Calculated properties

| formula | space group | case | method | remark | result |
|---|---|---|---|---|---|
| monoclinic ZrO2 | P21/c | Si on Zr's site next to Si on Zr's site, charge +1, spin 1/2, about C1 symmetry, nucleus: O with 1 Si at 1.65 Å and 2 Zr at 2.18 to 2.72 Å, 2.13 Å from the atom with the most spin | PBEsol on HSE06 geometries | - | ¹⁷O isotropic hyperfine coupling constant -51.7 MHz; anisotropic ¹⁷O hyperfine coupling constant b (A∥ = a + 2b) -55.7 MHz; electric quadrupole interaction constant eQV_zz/h of O-17 4.89 MHz; local spin population from Voronoi analysis 0.348 electrons |
| HfZrO4 | Pc | Rh on Hf's site, polar orthorhombic phase, Hf and Zr in alternate (001) planes, charge -2, spin 1/2, about C1 symmetry, nucleus: O with 1 Hf at 2.03 Å and 2 Zr at 2.03 to 2.12 Å, 2.83 Å from the atom with the most spin | HSE06 | - | ¹⁷O isotropic hyperfine coupling constant -10.7 MHz; anisotropic ¹⁷O hyperfine coupling constant b (A∥ = a + 2b) -1.63 MHz; electric quadrupole interaction constant eQV_zz/h of O-17 0.85 MHz; EFG asymmetry (V_xx − V_yy)/V_zz 0.69; local spin population from Voronoi analysis 0.014 electrons; local s-channel spin population (PAW-sphere projection) 0.001 electrons |
| alpha-Al2O3 | R-3c | interstitial Ir, charge -2, spin 1/2, about C1 symmetry, nucleus: O with 4 Al at 1.88 to 2.02 Å, 2.51 Å from the atom with the most spin | PBEsol on HSE06 geometries | a lower, rearranged state exists | ¹⁷O isotropic hyperfine coupling constant -127 MHz; anisotropic ¹⁷O hyperfine coupling constant b (A∥ = a + 2b) -14.3 MHz; electric quadrupole interaction constant eQV_zz/h of O-17 1.73 MHz; local spin population from Voronoi analysis 0.115 electrons |
| HfO2 | Pca21 | Zr on Hf's site next to a vacancy of O, charge +1, spin 1/2, on the O site with 3 Hf at a mean 2.10 Å, about C1 symmetry, nucleus: O with 3 Hf at 2.13 to 2.27 Å and 1 Zr at 2.16 Å, 2.16 Å from the atom with the most spin | HSE06 | the electron may be partly the host's own | ¹⁷O isotropic hyperfine coupling constant -13.5 MHz; anisotropic ¹⁷O hyperfine coupling constant b (A∥ = a + 2b) -2.12 MHz; electric quadrupole interaction constant eQV_zz/h of O-17 -1.21 MHz; EFG asymmetry (V_xx − V_yy)/V_zz 0.70; local spin population from Voronoi analysis 0.014 electrons; local s-channel spin population (PAW-sphere projection) 0.002 electrons |
| rock-salt magnesium oxide | - | Ni-for-Mg substitution, charge -1, spin 1/2, about D2h symmetry, nucleus: O with 5 Mg at 2.05 to 2.09 Å and 1 Ni at 2.15 Å, 2.15 Å from the atom with the most spin, mean of 2 alike | DD-PBE0 on HSE06 geometries | - | ¹⁷O isotropic hyperfine coupling constant -25.0 MHz; anisotropic ¹⁷O hyperfine coupling constant b (A∥ = a + 2b) -3.84 MHz; electric quadrupole interaction constant eQV_zz/h of O-17 -0.81 MHz; local spin population from Voronoi analysis 0.017 electrons |
| rutile TiO2 | P42/mnm | Ga on Ti's site next to a vacancy of O, charge +2, spin 1/2, about C1 symmetry, nucleus: O with 1 Ga at 2.02 Å and 2 Ti at 2.14 to 2.18 Å, with the most spin | PBEsol on HSE06 geometries | - | ¹⁷O isotropic hyperfine coupling constant -22.5 MHz; anisotropic ¹⁷O hyperfine coupling constant b (A∥ = a + 2b) -82.3 MHz; electric quadrupole interaction constant eQV_zz/h of O-17 -6.52 MHz; local spin population from Voronoi analysis 0.571 electrons |
| α-quartz GeO2 | P3121 | F on O's site next to F on O's site, charge -1, spin 1/2, about C1 symmetry, nucleus: O with 2 Ge at 1.72 to 1.81 Å, 3.96 Å from the atom with the most spin | HSE06 | this charge is never the stable one | ¹⁷O isotropic hyperfine coupling constant -98.2 MHz; anisotropic ¹⁷O hyperfine coupling constant b (A∥ = a + 2b) -8.56 MHz; electric quadrupole interaction constant eQV_zz/h of O-17 -7.64 MHz; EFG asymmetry (V_xx − V_yy)/V_zz 0.45; local spin population from Voronoi analysis 0.061 electrons; local s-channel spin population (PAW-sphere projection) 0.011 electrons |
| zircon-type hafnium silicate | - | Fe-for-Hf substitution, charge -1, spin 5/2, about D2d symmetry, nucleus: O with 1 Si at 1.63 Å and 2 Hf at 2.12 to 2.27 Å, 4.49 Å from the atom with the most spin, mean of 4 alike | PBEsol on HSE06 geometries | - | ¹⁷O isotropic hyperfine coupling constant -0.54 MHz; anisotropic ¹⁷O hyperfine coupling constant b (A∥ = a + 2b) -0.29 MHz; electric quadrupole interaction constant eQV_zz/h of O-17 -2.64 MHz; local spin population from Voronoi analysis 0.007 electrons |